First-principles data

Formula	System	Method	Remark	¹⁷O quadrupole coupling constant (C_Q) [MHz]
amorphous InGaZnO4 quenched at 3 K/ps	O atom (bonded to 1 In, 1 Ga and 1 Zn; 2.79 Å from the defect) at an O vacancy holding one H (charge +1; as H on metal; the missing O was bonded to 1 In, 1 Ga and 2 Zn; nearest metals Ga at 1.9 Å, Zn at 2.1 Å, Zn at 2.5 Å, In at 2.6 Å and Ga at 3.5 Å)	HSE06 on r2SCAN geometries	such values missed their lab check; a learned potential made the glass	5.51